DFT results

Formula; System; Theory; Remark; ⁶⁷Zn quadrupolar coupling constant C_Q [MHz]
amorphous InGaZnO4 (cooled at 3 K/ps); "Zn atom (bonded to 4 O; 3.00 Å from the defect) at an O vacancy holding one H (charge -1; as H on metal; the missing O was bonded to 2 Ga and 1 Zn; nearest metals Ga at 1.6 Å, Zn at 1.7 Å, Ga at 2.1 Å, Ga at 3.1 Å and Zn at 3.5 Å)"; HSE06 on r2SCAN geometries; "such values missed their lab check; a learned potential made the glass; it may ionize in a larger cell; metals trap two of the electrons, and in HSE06 such forms are almost never as stable as charge +1"; -8.6